V_O–N complex near the a-Al2O3/a-InGaZnO4 interface, 1.2 Å into the amorphous Al2O3 from interface 1 | HSE06 (remark: one site in one model; this method missed its lab check) | isotropic HFCC (14N) of the atom with the largest spin population, charge state 0 25.9 MHz
an O vacancy with added N near the interface of amorphous SiO2 on amorphous InGaZnO4 (model 2), 0.5 Å into the amorphous InGaZnO4 from interface 1 | HSE06 (remark: one site in one model; this method missed its lab check) | isotropic HFCC (14N) of the atom with the largest spin population, charge state +2 37.1 MHz